Calculated properties

Within rev-vdW-DF2 with HSE06 band edges, vanadium (V, which isn't a vacancy) on In's site in InAlP2 (space group P-4m2) (with the pure elements as reservoirs) (remark: not checked against measurements) is found to have a formation energy with Fermi level in mid gap of 0.65 eV and a most stable charge with Fermi level in mid gap of 0.00 e.
Within DFT-HSE06, Ruᵢ in ferroelectric LiNbO₃ (Δμ_i = 0 for all elements, relative to the elemental phases) (remark: a lower state may be missing; the guest may have taken a host atom's site; a hybrid suits this metal reservoir poorly; not checked against measurements) is found to have a formation energy with Fermi level in mid gap of 0.01 eV.
Bi_As in cubic ordered AlSb₀.₁₂₅As₀.₈₇₅ (space group F4̄3m) (ordered alloy, 4-fold Al-coordinated 4b site, mean host bond length 2.48 Å, pure-element chemical potentials) was studied in rev-vdW-DF2 with HSE06 band edges (remark: not checked against measurements), where its formation energy with Fermi level in mid gap equals 1.53 eV and its most stable charge with Fermi level in mid gap equals 0.00 e.
Pd on Ge's site in cristobalite-like GeSe2 (space group I-42d) (with the pure elements as reservoirs) was studied in DFT-HSE06 (remark: a hybrid suits this metal reservoir poorly; not checked against measurements), where its formation energy with Fermi level in mid gap equals 1.61 eV, its most stable charge with Fermi level in mid gap equals -1 e, its formation energy with Fermi level at valence band top (charge +2) equals 1.46 eV, its formation energy with Fermi level at valence band top (charge 0) equals 2.02 eV, its formation energy with Fermi level at valence band top (charge -1) equals 2.83 eV and its formation energy with Fermi level at valence band top (charge -2) equals 4.41 eV.
Nb_Be in wurtzite BeO (Δμ_i = 0 for all elements, relative to the elemental phases) was studied in DFT-HSE06 (remark: a hybrid suits this metal reservoir poorly; not checked against measurements), where its formation energy with Fermi level in mid gap equals 6.85 eV, its most stable charge with Fermi level in mid gap equals 1 e, its formation energy with Fermi level at valence band top (charge +3) equals -4.06 eV, its formation energy with Fermi level at valence band top (charge +2) equals -1.59 eV, its formation energy with Fermi level at valence band top (charge +1) equals 2.07 eV and its formation energy with Fermi level at valence band top (charge 0) equals 8.42 eV.
Within rev-vdW-DF2 with HSE06 band edges, Sb on Mg's site in MgZnO2 (space group Pmc21) (an ordered alloy, with the pure elements as reservoirs) (remark: not checked against measurements) is found to have a formation energy with Fermi level in mid gap of 4.02 eV and a most stable charge with Fermi level in mid gap of 1 e.
Taᵢ in monoclinic As₂Se₃ (space group C2/m) (optimal growth conditions for doping, Ta at -2.43 eV on a chemical-potential scale where the pure element is 0) was studied in r²SCAN+rVV10 with HSE06 band edges (remark: a lower state may be missing; the guest may have taken a host atom's site; not checked against measurements), where its formation energy with Fermi level in mid gap equals 2.14 eV.
Within DFT-HSE06, Be on Ga's site in α-Ga2O3 (space group R-3c) (with the pure elements as reservoirs) (remark: not checked against measurements) is found to have a formation energy with Fermi level in mid gap of 0.45 eV, a most stable charge with Fermi level in mid gap of -1 e, a formation energy with Fermi level at valence band top (charge +3) of -1.33 eV, a formation energy with Fermi level at valence band top (charge +1) of 0.25 eV and a formation energy with Fermi level at valence band top (charge -1) of 2.77 eV.